Formula  Space group  System  Method  Result
Cu2SnSe2Te  No. 44  with the lattice vectors of Cu2SnS2Te  DFT-r2SCAN  mean nearest-neighbor separation 2.393 Å; mean distance d_avg of the 4 nearest atoms from the Se site 2.380 Å
CdPb3S3Se  No. 47  with the lattice vectors of MgPb3S3Se  DFT-r2SCAN  mean nearest-neighbor separation 2.851 Å; mean distance d_avg of the 6 nearest atoms from the Cd site 2.841 Å
Ru5Co2  No. 12  spin spiral, turn angle 120°  DFT-PBEsol  mean nearest-neighbor separation 2.558 Å
NbCo4Mo5  No. 123  with the lattice vectors of NbW4Mo5  DFT-r2SCAN  mean nearest-neighbor separation 2.738 Å; mean distance d_avg of the 8 nearest atoms from the Co site 2.729 Å
ZrTi2V6  No. 12  with the lattice vectors of ZrTi2Nb6  DFT-PBEsol  mean nearest-neighbor separation 2.611 Å; mean distance d_avg of the 14 nearest atoms from the V site 3.041 Å
Rb4NaLiB2P4  No. 8  with the lattice vectors of K4NaLiB2P4  DFT-r2SCAN  mean nearest-neighbor separation 2.385 Å; mean distance between the Rb site and its first-shell neighbors 3.479 Å
Zr2GeC MAX phase  -  +2.25% biaxial strain parallel to (0001), zero out-of-plane strain  DFT-r2SCAN  mean nearest-neighbor separation 2.488 Å; shortest center-to-vertex distance in the C coordination polyhedron 2.343 Å; d_max from C to its first coordination shell 2.343 Å
Mn4Co8Sn3Si  R-3m  on the lattice of Mn4Co8Ge3Si  DFT-r2SCAN  mean nearest-neighbor separation 2.381 Å; mean distance d_avg of the 8 nearest atoms from the Sn site 2.473 Å
Au2Pb  No. 225  -  DFT-r2SCAN  mean nearest-neighbor separation 2.890 Å; a 6.673 Å; mean distance d_avg of the 8 nearest atoms from the Pb site 2.890 Å
WRhNi2  P4/mmm  on the lattice of TaRhNi2  DFT-r2SCAN  mean nearest-neighbor separation 2.612 Å; mean distance d_avg of the 12 nearest atoms from the W site 2.631 Å
Sc3CuSiS7  No. 173  +2.25% shear, axes [1-100] and [11-20]  DFT-r2SCAN  mean nearest-neighbor separation 2.249 Å; shortest center-to-vertex distance in the Cu coordination polyhedron 2.174 Å; d_max from Cu to its first coordination shell 2.181 Å
TiCo6Ge6  No. 191  ε = -2.25% along [0001], all other strain components zero  DFT-r2SCAN  mean nearest-neighbor separation 2.377 Å; shortest center-to-vertex distance in the Ti coordination polyhedron 2.480 Å; d_max from Ti to its first coordination shell 3.106 Å